{"compound": "η2-CuAl", "system": "relaxed from P-1", "method": "PBE+D3", "density of states within about 0.2 eV of the Fermi level [states/eV per atom]": 0.214}
{"compound": "SnAl", "space_group": "P-6m2", "system": "under uniaxial strain of -4.5% in the [0001] direction, other dimensions fixed", "method": "DFT-PBE", "density of states within about 0.2 eV of the Fermi level [states/eV per atom]": 0.369, "uniaxial stress, positive in tension [GPa]": -5.933}